Compound	System	Functional	Remark	Result
Ir(111), with a quarter layer of O in fcc hollows (2×2)	C atom (in C5H4N; bonded to H and 2 C; one of 3 alike) of reacted pyridine (split into C5H4N (on Ir and O) and H (on Ir)), coverage 0.98 per nm²	r2SCAN on r2SCAN+rVV10 geometries	other products may be lower	ground-state partial charge on C from Bader analysis 0.06 e; net Bader charge of the core-ionized carbon atom, core-hole charge included -1.25 e; Bader electrons gained by the adsorbate upon core-hole creation (overestimates the charge transfer) 0.61; range of initial-state C 1s core-level shifts among like atoms (max − min) 0.44 eV
hydroxylated monoclinic HfO2(-111), with 2.3 terminal OH and 2.3 bridging OH per nm²	C atom (bonded to 3 H and S) of intact adsorbed MeSO3H, coverage 0.76 per nm²	r2SCAN on r2SCAN+rVV10 geometries	at best metastable, as a reacted form is lower	ground-state partial charge on C from Bader analysis -0.12 e; net Bader charge of the core-ionized carbon atom, core-hole charge included -1.21 e; Bader electrons gained by the adsorbate upon core-hole creation (overestimates the charge transfer) 0.12
O-precovered Ru(0001) (0.25 ML, hcp sites, 2×2)	C atom (bonded to 2 H and 2 C; one of 4 alike) of intact adsorbed HexSH, adsorbed at an areal density of 0.99/nm²	r2SCAN on r2SCAN+rVV10 geometries	the hole is probably overscreened in this small cell	net Bader charge of the core-ionized carbon atom, core-hole charge included -1.07 e; Bader electrons gained by the adsorbate upon core-hole creation (overestimates the charge transfer) 0.34
CH3-terminated amorphous SiO2 (4.1 Si-CH3 nm⁻²)	C atom (in a molecule with no bond to the surface; bonded to 2 H, N and C; one of 4 alike) of intact adsorbed Zr(NEtMe)4, adsorbed at an areal density of 0.69/nm²	r2SCAN on r2SCAN+rVV10 geometries	one small patch, and a learned potential made the glass	ground-state partial charge on C from Bader analysis 0.46 e; net Bader charge of the core-ionized carbon atom, core-hole charge included -0.71 e; Bader electrons gained by the adsorbate upon core-hole creation (overestimates the charge transfer) 0.05; range of initial-state C 1s core-level shifts among like atoms (max − min) 0.11 eV
Si0.5Ge0.5(100)-(2×1), with one H on each dimer atom	C atom (in C5H9N2, which has no bond to the surface; bonded to 3 H and N; one of 2 alike) of reacted 1,3-dimethylimidazol-2-ylidene (turned into C5H9N2 (with H from the slab, with no bond to the surface)), coverage 0.82 per nm²	r2SCAN on r2SCAN+rVV10 geometries	one random arrangement of the alloy; other products may be lower	ground-state partial charge on C from Bader analysis 0.38 e; net Bader charge of the core-ionized carbon atom, core-hole charge included -0.76 e; Bader electrons gained by the adsorbate upon core-hole creation (overestimates the charge transfer) 0.24; range of initial-state C 1s core-level shifts among like atoms (max − min) 0.12 eV
a-Al2O3 functionalized with OH at 7.2 groups/nm²	C atom (bonded to 3 H and C) of intact adsorbed HNEtMe, adsorbed at an areal density of 0.90/nm²	r2SCAN on r2SCAN+rVV10 geometries	one small patch, and a learned potential made the glass; the surface is metastable, as it has a lower form	ground-state partial charge on C from Bader analysis 0.00 e; net Bader charge of the core-ionized carbon atom, core-hole charge included -1.10 e; Bader electrons gained by the adsorbate upon core-hole creation (overestimates the charge transfer) 0.07
clean Ge(100)-p(2×2) with buckled dimers	C atom (in C6H18HfN3; bonded to 3 H and N; one of 6 alike) of the adsorbed product of the step Hf(NMe2)4 → Hf(NMe2)3* + NMe2*, adsorbed at an areal density of 0.78/nm²	r2SCAN on r2SCAN+rVV10 geometries	the product may have lower forms	ground-state partial charge on C from Bader analysis 0.38 e; net Bader charge of the core-ionized carbon atom, core-hole charge included -0.75 e; Bader electrons gained by the adsorbate upon core-hole creation (overestimates the charge transfer) 0.18; range of initial-state C 1s core-level shifts among like atoms (max − min) 0.35 eV
bare GaN (10-10) substrate	C atom (in C6H18HfN3; bonded to 3 H and N; one of 6 alike) of the adsorbed product of the step Hf(NMe2)4 → Hf(NMe2)3* + NMe2*, adsorbed at an areal density of 1.01/nm²	r2SCAN on r2SCAN+rVV10 geometries	the product may have lower forms	ground-state partial charge on C from Bader analysis 0.39 e; net Bader charge of the core-ionized carbon atom, core-hole charge included -0.75 e; Bader electrons gained by the adsorbate upon core-hole creation (overestimates the charge transfer) 0.27; range of initial-state C 1s core-level shifts among like atoms (max − min) 0.28 eV